Compound  Space group  Case  Functional  Remark  Result
RhIn2  -  (10-10) film, about 13 Å thick  HSE12s  -  calculated energy band gap 0.00 eV
Pd3AuP8  R-3  neutral antisite gold on the palladium sublattice (Au_Pd), 24-atom simulation cell, with respect to the elemental phases  HSE06 hybrid DFT  doubtful: it includes the strain energy of another functional's geometry  E_form 1.84 eV
IrSnTe4  C2/m  -  DFT (PBEsol)  -  lowest zone-centre optic mode frequency (negative when imaginary) 56.35 1/cm
Zr2MnPt9  P4/mmm  neutral platinum vacancy (V_Pt) (site 3 of 4), 24-atom supercell  HSE06 hybrid DFT  -  net spin magnetic moment per cell 10.28 Bohr magnetons; largest atomic spin magnetic moment 4.456 Bohr magnetons